Simulation summary

At the revTPSS level, Ta2VN3 (Ima2) shows a density of states N(E) averaged over approximately EF ± 0.4 eV of 0.248 states/eV per atom.
At the DFT-r2SCAN level, Pt2ScSrZn (No. 22) shows a density of states N(E) averaged over approximately EF ± 0.4 eV of 0.524 states/eV per atom.
According to rVV10, monoclinic NbTe2 (No. 12) has a density of states N(E) averaged over approximately EF ± 0.4 eV of 0.461 states/eV per atom.
At the DFT (LDA) level, GeSeY2 (No. 166) shows a density of states N(E) averaged over approximately EF ± 0.4 eV of 0.267 states/eV per atom.
According to DFT-PBEsol, CGeSi6Sn4 (No. 5) ((001) plane strained biaxially by +2.4%) has a density of states N(E) averaged over approximately EF ± 0.4 eV of 0.173 states/eV per atom, an energy relative to the unstrained structure of 9.088 meV atom⁻¹ and a mean biaxial stress (tension positive) of 2.602 GPa.
According to DFT-r2SCAN, AsGa3NSb (No. 9) has a density of states N(E) averaged over approximately EF ± 0.4 eV of 0.066 states/eV per atom, a GH of 48.82 GPa, a Young's modulus E in the Hill approximation of 121.9 GPa, a maximum zone-centre phonon frequency ω_max of the modelled cell of 587.8 cm-1, an excess enthalpy over a mechanical mixture of Imm2 Ga3NAs2 and Imm2 Ga3NSb2 of 20.32 meV atom⁻¹ and a Hill-averaged Poisson ratio of 0.248.
At the r²SCAN-L level, FeNi3 (No. 123) (remark: not the ground state) shows a density of states N(E) averaged over approximately EF ± 0.4 eV of 1.119 states/eV per atom, a spin polarization P close to the Fermi level of -17.84 % and a largest single-site spin moment (m_max) of 3.050 μB. Experimentally, Fe0.25Ni0.75 (Pm-3m) has an ordered moment of 3.1 μB (single crystal, for Fe, 300 K, atomically ordered, neutron scattering).
According to PBEsol+SOC, AlFeMn2 (No. 123) has a density of states N(E) averaged over approximately EF ± 0.4 eV of 0.930 states/eV per atom, a largest single-site spin moment (m_max) of 1.821 μB and a maximum magnitude of the site-projected orbital moment of 0.037 μB.